Calculated properties

DFT-HSE06 gives MnGe$_7$SeTe$_7$ (Cm, No. 8) a theoretical band gap of 0.77 eV.
DFT-r2SCAN gives BaCa$_3$S$_4$ (Cmmm, No. 65) a hole mass (harmonic mean over directions) of 0.591 m_e.
DFT-r2SCAN gives In2Ga3AsSb4 (R3m) a volume of 30.0 Å³/atom.
PBEsol+D3(BJ) gives InAlCl$_6$ (C2, No. 5) a formation energy of -1.48 eV/atom.
DFT-PBEsol gives ScRhNiSn (I-4m2) (on the lattice of ScRhPtSn) (remark: doubtful: the average over energy may be far from the value at the Fermi level itself, and can even change the other way) a density of states within about 0.2 eV of the Fermi level of 0.665 states/eV per atom.
DFT-r2SCAN gives InGaBi$_2$ (Fdd2, No. 43) a density of states within about 0.4 eV of the Fermi level of 0.083 states/eV per atom.
r2SCAN+D3(BJ) predicts that CaBi$_2$S$_4$ (R-3m, No. 166) has an elastic constant C13 of 20.97 GPa, an elastic constant C33 of 43.27 GPa, an elastic constant C44 of 19.67 GPa and a Poisson's ratio (Hill average) of 0.246.
HSE06+D3 predicts that C$_{26}$H$_{18}$Se$_2$ (P-1, No. 2) (at 4 GPa) (remark: doubtful) has a mean electron effective mass of 4.61 m_e.
EAM (force field) predicts that Ta2Mo3 (I4/mmm) has a volume of 16.5 Å³/atom.
MACE-MPA-0+D3(BJ) (machine-learned potential) gives C$_7$H$_6$P$_2$ (P2$_1$, No. 4) a formation energy of 0.00 eV/atom.
DFT-PBEsol predicts that Sc$_2$AsSb (P4/mmm, No. 123) (P2/m order with 67% unlike pairs) has a density of states within about 0.4 eV of the Fermi level of 0.174 states/eV per atom and an energy relative to the R-3m order of 50.42 meV/atom.
rev-vdW-DF2 predicts that downeyite (selenium(IV) oxide) has a median energy of the optical transitions of 6.203 eV.